Calculated properties

1. RbKZrO$_3$(10$\bar{1}$) slab (C2/m): r2SCAN+rVV10 activation energy for H$_2$O dissociation from the gas phase (this run's DFT functional) 0.00 eV, energy barrier for H$_2$O dissociation from the molecularly adsorbed state with the chosen functional 0.52 eV, transition-state energy for H$_2$O dissociation with the trial's functional -0.57 eV, adsorption energy of undissociated H$_2$O with the run's XC functional -1.08 eV